- reduced-density amorphous InGaZnO4 (ρ = 5.24 g cm⁻³), O atom (bonded to 1 In, 1 Ga and 1 Zn; 3.76 Å from the defect) at an O vacancy (charge +2; the missing O was bonded to 1 Ga and 2 Zn; nearest metals Zn at 1.9 Å, Zn at 2.0 Å, Ga at 2.2 Å, Zn at 3.3 Å and Ga at 3.5 Å): HSE06 on r²SCAN geometries (remark: such values missed their lab check; a learned potential made the glass) ¹⁷O quadrupolar coupling constant C_Q 3.05 MHz